When CCl3F3Si (C2/m) (at 1.5 GPa) is calculated with r2SCAN+D3(BJ), the lowest optical phonon at the zone centre (negative if imaginary) is 19.21 cm⁻¹. When ordered Mg0.5Hg0.5Se0.5Te0.5 (Pmm2) (on the lattice of CdHgSeTe) is calculated with DFT (PBEsol), the lowest optical phonon at the zone centre (negative if imaginary) is 29.61 cm⁻¹. When Cu2AuLa (R3m) is calculated with SevenNet-l3i5 (machine-learned potential), the lowest optical phonon at the zone centre (negative if imaginary) is 68.56 cm⁻¹. We ran DFT (PBEsol) on Cu2PtSc3 (P4/mmm) and found that its lowest optical phonon at the zone centre (negative if imaginary) is 82.85 cm⁻¹. We ran MACE-MPA-0 (machine-learned potential) on GaZn2Au8 (C2/m) and found that its lowest optical phonon at the zone centre (negative if imaginary) is 24.33 cm⁻¹. When AlTa5 (Cmmm) is calculated with MACE-MPA-0 (machine-learned potential), the lowest optical phonon at the zone centre (negative if imaginary) is 60.76 cm⁻¹. We ran SevenNet-l3i5 (machine-learned potential) on Ga3In4P6Sb (R3m) and found that its lowest optical phonon at the zone centre (negative if imaginary) is 32.95 cm⁻¹. We ran PET-OMat-S (machine-learned potential) on Ni6Mn3CrNb2 (C2/m) and found that its lowest optical phonon at the zone centre (negative if imaginary) is 105.5 cm⁻¹. We ran PET-MAD-S 1.6 (machine-learned potential) on YLaNa2S4 (I-4m2) and found that its lowest optical phonon at the zone centre (negative if imaginary) is 90.29 cm⁻¹. When Pb3GeO5 (P-43m) is calculated with AM05, the lowest optical phonon at the zone centre (negative if imaginary) is -128.7 cm⁻¹. We ran DFT (PBEsol) on RuTi2Ge2 (P4/mbm) and found that its lowest optical phonon at the zone centre (negative if imaginary) is -50.24 cm⁻¹. When urea phase IV (CH4N2O) (at 1 GPa) is calculated with rVV10, the lowest optical phonon at the zone centre (negative if imaginary) is 93.50 cm⁻¹.